Within PET-OMat-S (machine-learned potential), W2IrNi (No. 25) ([100] axis strained uniaxially by +3%) is found to have a volume of 14.6 Å³ per atom.